Compound	Space group	Case	Theory	μ_Si in the PAW sphere at defect charge state q = -1 [μB]
monoclinic arsenic selenide	No. 14	Si atom occupying a Se lattice site (SiSe), on the 4e site with 2 As neighbours at a mean 2.43 Å	r2SCAN+rVV10	0.01